Simulation summary

Formula & Space group & System & Theory & Remark & Result & experimental value \\
\hline
Al$_{2}$La$_{6}$O & Fm$\bar{3}$m, no. 225 & +0.75% uniaxial deformation along [110] & r2SCAN & - & theoretical density 5.770 g/cm^3; average distance from each atom to its closest neighbor 2.745 Å; minimum first-shell distance around Al 3.570 Å; longest Al bond length in the first coordination shell 3.604 Å; mean ε$_{trans}$ -0.181 % & - \\
VTi$_{2}$C$_{2}$ & R$\bar{3}$m, no. 166 & - & r2SCAN & - & theoretical density 4.983 g/cm^3; average distance from each atom to its closest neighbor 2.076 Å; unit-cell parameter a 3.027 Å; c 21.51 Å; mean Ti-site bond distance (CN = 3) 2.066 Å & - \\
NaCu2PSeS3 & Cm & - & HSE06 & - & theoretical density 3.683 g/cm^3; average distance from each atom to its closest neighbor 2.231 Å; unit-cell parameter a 8.258 Å; lattice constant b 8.449 Å; c 6.109 Å; cell angle beta (conventional cell) 131.1 deg & - \\
AlCuCoTa & Pmm2, no. 25 & - & PBEsol & - & theoretical density 10.23 g/cm^3; average distance from each atom to its closest neighbor 2.436 Å; unit-cell parameter a 2.718 Å; lattice constant b 3.846 Å; c 5.129 Å; mean Ta-site bond distance (CN = 12) 2.706 Å & - \\
NbW$_{4}$Ta & Cmm2, no. 35 & - & r2SCAN & - & theoretical density 16.91 g/cm^3; average distance from each atom to its closest neighbor 2.742 Å; unit-cell parameter a 3.192 Å; lattice constant b 4.546 Å; c 13.66 Å; mean Nb-site bond distance (CN = 8) 2.817 Å & - \\
indium antimonide-I & - & under biaxial strain of +3% in the (001) plane & r2SCAN & - & theoretical density 5.427 g/cm^3; average distance from each atom to its closest neighbor 2.867 Å; minimum first-shell distance around In 2.867 Å; longest In bond length in the first coordination shell 2.867 Å; out-of-plane strain normal to (001) -3.216 % & unstrained InSb (F-43m): density = 5.775 g/cm³ (298 K) \\
Cs2NaIrCl6 & Fm-3m & - & r2SCAN & - & theoretical density 4.199 g/cm^3; average distance from each atom to its closest neighbor 2.668 Å; unit-cell parameter a 10.31 Å; mean nearest-neighbour (NN) distance of cesium for a coordination number of 12 3.653 Å & - \\
Os$_{3}$Ta & Pm$\bar{3}$m, no. 221 & - & r2SCAN & - & theoretical density 20.95 g/cm^3; average distance from each atom to its closest neighbor 2.762 Å; unit-cell parameter a 3.906 Å; mean Os-site bond distance (CN = 12) 2.762 Å & - \\
ZnAgCd & P$\bar{6}$m2, no. 187 & - & r2SCAN & - & theoretical density 9.078 g/cm^3; average distance from each atom to its closest neighbor 2.722 Å; unit-cell parameter a 4.573 Å; c 2.885 Å; mean Cd-site bond distance (CN = 14) 2.991 Å & - \\
YRhZn & Cmcm & - & r2SCAN & - & theoretical density 7.592 g/cm^3; average distance from each atom to its closest neighbor 2.708 Å; unit-cell parameter a 4.118 Å; lattice constant b 9.806 Å; c 5.572 Å; mean Rh-site bond distance (CN = 11) 2.882 Å & - \\
Cu$_{2}$YMg & P6$_{3}$/mmc, no. 194 & - & r2SCAN & - & theoretical density 5.390 g/cm^3; average distance from each atom to its closest neighbor 2.735 Å; unit-cell parameter a 4.520 Å; c 8.370 Å; mean Y-site bond distance (CN = 14) 3.097 Å & - \\
FeNaO$_{3}$ & R$\bar{3}$, no. 148 & - & HSE06 & - & theoretical density 3.831 g/cm^3; average distance from each atom to its closest neighbor 1.913 Å; unit-cell parameter a 4.931 Å; c 15.66 Å; mean Na-site bond distance (CN = 6) 2.380 Å & - \\
Nb$_{3}$SeS$_{5}$ & R3, no. 146 & - & r2SCAN+D3(BJ) & - & theoretical density 4.841 g/cm^3; average distance from each atom to its closest neighbor 2.480 Å; unit-cell parameter a 5.869 Å; c 17.87 Å; mean Nb-site bond distance (CN = 6) 2.494 Å & - \\
HfGe$_{3}$O$_{8}$ & P2/m, no. 10 & - & r2SCAN & - & theoretical density 7.182 g/cm^3; average distance from each atom to its closest neighbor 1.907 Å; unit-cell parameter a 4.511 Å; lattice constant b 2.963 Å; c 9.070 Å; cell angle beta (conventional cell) 90.33 deg & - \\
Zr$_{4}$Lu & I4/m, no. 87 & - & r2SCAN & - & theoretical density 7.420 g/cm^3; average distance from each atom to its closest neighbor 3.201 Å; unit-cell parameter a 7.283 Å; c 4.555 Å; mean Lu-site bond distance (CN = 12) 3.257 Å & - \\
SnPtMn$_{2}$ & F$\bar{4}$3m, no. 216 & - & r2SCAN & not the ground state & theoretical density 10.58 g/cm^3; average distance from each atom to its closest neighbor 2.785 Å; unit-cell parameter a 6.432 Å; mean Pt-site bond distance (CN = 8) 2.785 Å & - \\